Within transition-state theory on optB88-vdW//r2SCAN+rVV10, the reaction C4H9S* + H2 → BuSH + H* at a full inhibitor layer of butanethiol (bound by BuSH → C4H9S* + ½ H2; 5.6 per nm²) on bare (100) face of TiN (supercell area 1.78 nm², p_gas = 10 Pa) (remark: r2SCAN+rVV10 missed its lab check on layers' densities and losses; a higher saddle may lie on the way; an unconfirmed saddle; with estimated vibrations) is found to have a lg(k_rev/s⁻¹), T = 250 °C of 12.7 and a log10 γ (γ = reaction probability per collision) at 250 °C of -11.4.

The reaction [C4H10O3P]H* + Hf(NMe2)4 → [C4H10O3P]Hf(NMe2)3* + HNMe2 (Hf(NMe2)4 = tetrakis(dimethylamido)hafnium) at a full inhibitor layer of butylphosphonic acid (bound by BuPO3H2 → PC4H10O3* + ½ H2; 5.7 per nm²), less one molecule per cell, on bare Ru(0001) (1.57 nm² cell, gas at 10 Pa) was studied in transition-state theory on rev-vdW-DF2//r2SCAN+rVV10 (remark: not checked against measurements; a chelated product may be lower; a lower path may exist; a product has no bond to the surface, and might desorb; an inhibitor lifts off the surface, over an unknown barrier; from a constrained structure, not a true saddle; the reference layer relaxed to a lower form; with estimated vibrations), where its lg(k_rev/s⁻¹), T = 250 °C equals -0.3.

Within transition-state theory on optB88-vdW//r2SCAN+rVV10, the reaction C5H13O2Si* → C3H7* + C2H6O2Si* at a full inhibitor layer of trimethoxy(propyl)silane (bound by Si(nPr)(OMe)3 → SiC5H13O2* + CH2O* + ½ H2; 2.0 per nm²) on clean W(110) (cell footprint 1.48 nm²) (remark: r2SCAN+rVV10 missed its lab check on layers' densities and losses; an unconfirmed saddle; the products may lie far above their lowest places; with estimated vibrations) is found to have a lg(k_rev/s⁻¹), T = 250 °C of 11.1.

Within transition-state theory on optB88-vdW//r2SCAN+rVV10, the reaction O-H* + Hf(NMe2)4 → O-Hf(NMe2)3* + HNMe2 (Hf(NMe2)4 = tetrakis(dimethylamido)hafnium) at a full inhibitor layer of 1,3-dimethylimidazol-2-ylidene (bound by IMe + H* → C5H9N2*; 0.8 per nm²) on amorphous HfO2 with 6.7 OH per nm² (1.19 nm² cell, gas at 10 Pa) (remark: not checked against measurements; one patch of a glass that a learned potential made; with estimated vibrations) is found to have a lg(k_rev/s⁻¹), T = 250 °C of 3.4, an Arrhenius activation energy for product desorption into the gas phase at 250 °C of 0.91 eV, a log10 k_des (k_des in s⁻¹) for the gaseous product at 250 °C of 10.4 and a log10 γ (γ = reaction probability per collision) at 250 °C of 0.0.

The reaction C6H4N3* + H2 → benzotriazole + H* at a full inhibitor layer of benzotriazole (bound by benzotriazole + OH* → C6H4N3* + H2O; 3.6 per nm²) on amorphous Al₂O₃ film surface with an areal OH density of 7.2/nm² (supercell area 1.11 nm², p_gas = 10 Pa) was studied in transition-state theory on ωB97M-V//r2SCAN+rVV10 (remark: r2SCAN+rVV10 missed its lab check on layers' densities and losses; one patch of a glass that a learned potential made; other bonds change too; the slab has a lower form), where its lg(k_rev/s⁻¹), T = 250 °C equals 2.9, its Arrhenius activation energy for product desorption into the gas phase at 250 °C equals 1.52 eV, its log10 k_des (k_des in s⁻¹) for the gaseous product at 250 °C equals 3.4 and its log10 γ (γ = reaction probability per collision) at 250 °C equals -17.8.